{"formula": "4H-zinc monosulfide", "case": "bromine incorporated on the sulfur sublattice (Br_S) (site 1 of 2), 1 in 16", "xc": "PBEsol", "substitution energy [eV]": 2.1}
{"formula": "Mo₃N₂", "sg": "R-3m", "case": "phosphorus incorporated on the nitrogen sublattice (P_N), 1 in 14", "xc": "vdW-DF2", "remark": "doubtful: it includes the strain energy of another functional's geometry", "substitution energy [eV]": 1.6}
{"formula": "4H-niobium(IV) selenide", "sg": "P-6m2", "case": "sodium incorporated on the niobium sublattice (Na_Nb) (site 1 of 3), 1 in 16", "xc": "rVV10", "remark": "doubtful: the cells may differ in a second way, such as a distortion that only some of them made, so their differences needn't come from the stated change", "substitution energy [eV]": 2.4}
{"formula": "TaSiTe", "sg": "P4/nmm", "case": "iodine incorporated on the tellurium sublattice (I_Te), 1 in 8", "xc": "LDA", "remark": "doubtful: it includes the strain energy of another functional's geometry", "substitution energy [eV]": 0.2}
{"formula": "platinous sulfide (PtS)", "sg": "P4₂/m", "case": "carbon incorporated on the sulfur sublattice (C_S), 1 in 16", "xc": "r2SCAN+SOC", "remark": "doubtful: it includes the strain energy of another functional's geometry", "substitution energy [eV]": 4.1}
{"formula": "kyanite (Al₂SiO₅)", "case": "magnesium incorporated on the aluminum sublattice (Mg_Al) (site 2 of 4), 1 in 8", "xc": "r²SCAN", "substitution energy [eV]": 3.7}
{"formula": "Ti₄VC₂N₃", "sg": "R3m", "case": "tin incorporated on the titanium sublattice (Sn_Ti) (site 1 of 4), 1 in 16", "xc": "PBEsol", "substitution energy [eV]": 6.8}
{"formula": "Cu₃Al", "sg": "Pmmn", "case": "gold incorporated on the aluminum sublattice (Au_Al), 1 in 8", "xc": "r2SCAN+SOC", "remark": "doubtful: it includes the strain energy of another functional's geometry", "substitution energy [eV]": 0.8}
{"formula": "CsNaTlBi", "sg": "R3m", "case": "tin incorporated on the bismuth sublattice (Sn_Bi), 1 in 8", "xc": "PBEsol", "substitution energy [eV]": 0.9}
{"formula": "copper zinc tin sulphide (Cu₂ZnSnS₄)", "sg": "I-4", "case": "zirconium incorporated on the copper sublattice (Zr_Cu) (site 1 of 2), 1 in 8", "xc": "PET-OMAD-S (machine-learned potential)", "substitution energy [eV]": -0.2}
{"formula": "vanadium(II) selenide (VSe)", "sg": "Cmcm", "case": "molybdenum incorporated on the vanadium sublattice (Mo_V), 1 in 16", "xc": "PBEsol", "substitution energy [eV]": 1.4}
{"formula": "Zn₃Al₂Sn₃N₈", "sg": "Pm", "case": "germanium incorporated on the tin sublattice (Ge_Sn) (site 1 of 3), 1 in 6", "xc": "r²SCAN", "substitution energy [eV]": -1.0}
{"formula": "A15 V3Pd", "sg": "Pm-3n", "case": "Pt substituting for V, 1 in 24", "xc": "HSE06", "substitution energy [eV]": -1.1}
{"formula": "GaAl₂P₃", "sg": "P3m1", "case": "germanium incorporated on the gallium sublattice (Ge_Ga) (site 2 of 2), 1 in 8", "xc": "HSE06", "remark": "doubtful: it includes the strain energy of another functional's geometry", "substitution energy [eV]": 1.9}
{"formula": "Pd6NiAu2Sn6", "sg": "P3m1", "case": "Ga substituting for Sn (site 4 of 6), 1 in 18", "xc": "r2SCAN+SOC", "remark": "doubtful: it includes the strain energy of another functional's geometry", "substitution energy [eV]": -0.5}
{"formula": "TaNb₂N₃", "sg": "P-3m1", "case": "zirconium incorporated on the niobium sublattice (Zr_Nb) (site 1 of 2), 1 in 16", "xc": "HSE06", "substitution energy [eV]": -0.9}